{"formula": "TlMn3S6", "sg": "P-3m1, No. 164", "xc": "r2SCAN+rVV10", "reflectance at 450 nm [%]": 40, "reflectance at 550 nm [%]": 40, "reflectance at 633 nm [%]": 42, "reflectance at 650 nm [%]": 42}
{"formula": "Cs3Rb2AgCl6", "sg": "C2/m, No. 12", "xc": "r2SCAN+rVV10", "average atomic basin volume of cesium from Bader analysis [Å3]": 38.8, "average atomic basin volume of rubidium from Bader analysis [Å3]": 28.1, "average atomic basin volume of silver from Bader analysis [Å3]": 22.4, "average atomic basin volume of chlorine from Bader analysis [Å3]": 35.9}
{"formula": "C5H4NI", "sg": "Fdd2, No. 43", "xc": "r2SCAN+rVV10", "effective electron mass in the c direction [m₀]": 0.70, "effective mass of electrons along the crystallographic a axis [m₀]": 6.8, "electron effective mass along the b axis [m₀]": 11}
{"formula": "V4WMo4", "sg": "I4/mmm", "xc": "r2SCAN", "reflectance at 450 nm [%]": 58, "reflectance at 550 nm [%]": 59, "reflectance at 633 nm [%]": 60, "reflectance at 650 nm [%]": 61}
{"formula": "YAu2In4", "sg": "P2_1/m, No. 11", "xc": "r2SCAN", "EFG Vzz (Y) [×10²¹ V/m²]": 5.62, "asymmetry parameter η of the Y EFG tensor": 0.09}
{"formula": "ordered Ba0.5Sr0.5RuO4", "sg": "R-3, No. 148", "xc": "r2SCAN", "elastic modulus c11 [GPa]": 66.6, "elastic modulus c12 [GPa]": 42.4, "elastic modulus c13 [GPa]": 37.1, "elastic modulus c33 [GPa]": 47.2, "elastic modulus c44 [GPa]": 29.3, "elastic modulus c14 [GPa]": 10.5}
{"formula": "AuAlSe2", "sg": "I-42m", "xc": "r2SCAN+rVV10 shifted to the HSE06 gap", "absorption threshold for vertical transitions at α = 1 μm⁻¹ [eV]": 2.83, "calculated absorption edge offset above Eg [eV]": 0.02, "absorption threshold for vertical transitions at α = 10 μm⁻¹ [eV]": 3.31, "589 nm absorption coefficient due to k-conserving transitions [per μm]": 0.00, "ideal solar cell efficiency η (thickness L = 0.5 μm, direct absorption) [%]": 6.6}
{"formula": "Nb4Rh5Zn", "sg": "P4/mmm", "xc": "r2SCAN", "shortest Rh–Zn bond length [angstrom]": 2.61, "shortest Nb–Rh bond length [angstrom]": 2.74}
{"formula": "Mg30FeCrO32", "sg": "Pmmm, No. 47", "xc": "r2SCAN+U", "mean Bader effective charge QB of Mg [e]": 1.74, "mean Bader effective charge QB of Fe [e]": 1.39, "mean Bader effective charge QB of Cr [e]": 1.42, "mean Bader effective charge QB of O [e]": -1.72}
{"formula": "ZrTa2Te6", "sg": "C2/m, No. 12", "xc": "r2SCAN+rVV10", "cell volume per atom [Å³ per atom]": 28.4}
{"formula": "ScTi4N5", "sg": "Immm, No. 71", "xc": "r2SCAN", "luminous transmittance of a 10 nm thick film [%]": 75, "spectral width of the hyperbolic regime [eV]": 0.00, "mean ε2 over 800–2500 nm (interband only, no Drude term)": 19}
{"formula": "α-BiB3O6", "sg": "C2, No. 5", "xc": "r2SCAN shifted to the HSE06 gap", "absorption threshold for vertical transitions at α = 1 μm⁻¹ [eV]": 5.85, "calculated absorption edge offset above Eg [eV]": 0.56, "absorption threshold for vertical transitions at α = 10 μm⁻¹ [eV]": 6.00, "589 nm absorption coefficient due to k-conserving transitions [per μm]": 0.00, "ideal solar cell efficiency η (thickness L = 0.5 μm, direct absorption) [%]": 0.0}
{"formula": "YPd5S", "sg": "P4/mmm", "xc": "r2SCAN", "ε2^inter(3 eV)": 13, "ε2^inter(5 eV)": 9.4}
{"formula": "Ca2RhGe2", "sg": "C2/m, No. 12", "xc": "r2SCAN", "volume-normalised absorption cross-section of a small spherical particle in water over 400–700 nm [μm²/μm³]": 17, "volume-normalised absorption cross-section of a small spherical particle in water over 700–1350 nm [μm²/μm³]": 7.4}
{"formula": "SrPdZnSi2", "sg": "I-4m2, No. 119", "xc": "r2SCAN", "ε2^inter(3 eV)": 17, "ε2^inter(5 eV)": 6.5}
{"formula": "Y2IrZnC", "sg": "P4/mmm", "xc": "r2SCAN", "real relative permittivity (n² − k²) at 633 nm": -0.26, "ε″(633 nm)": 18}
{"formula": "TlBi4F13", "sg": "I-4", "xc": "r2SCAN", "m* of holes parallel to the (001) plane [m₀]": 26, "effective hole mass along the crystallographic c axis [m₀]": 18}
{"formula": "Ni2Pt8Au", "sg": "C2/m, No. 12", "xc": "r2SCAN", "average atomic basin volume of nickel from Bader analysis [Å3]": 9.9, "average atomic basin volume of platinum from Bader analysis [Å3]": 15.9, "average atomic basin volume of gold from Bader analysis [Å3]": 15.7}
{"formula": "RbAg2VO4", "sg": "I-42m", "xc": "r2SCAN", "convex hull distance ΔE_hull [meV per atom]": 17, "cohesive energy [eV atom⁻¹]": 4.45, "calculated density [g/cm³]": 5.46}